Formula	Space group	Case	Method	Remark	Result
α-quartz SiO2	P3221	Hg on Si's site, in its lowest form at each charge	HSEsol	a doubtful state; depends on the cell's size; not checked against measurements	rate of change with pressure of ET − EV for the (0/-1) level -123 meV/GPa; d[EC − ε(0/-1)]/dP 227 meV/GPa
HfO2	Pca21	C on O's site next to a vacancy of O, in its lowest form at each charge	DFT-HSE06	an unsure charge correction; its two charges lie on unlike sites or axes; not checked against measurements	rate of change with pressure of ET − EV for the (-2/-4) level 17 meV/GPa; d[EC − ε(-2/-4)]/dP -8 meV/GPa
rhombohedral LaAlO3	R-3c	vacancy of Al next to a vacancy of O, in its lowest form at each charge	DD-r²SCAN	rough, as the host's stress is far from linear; not checked against measurements	rate of change with pressure of ET − EV for the (-2/-3) level 12 meV/GPa; d[EC − ε(-2/-3)]/dP -21 meV/GPa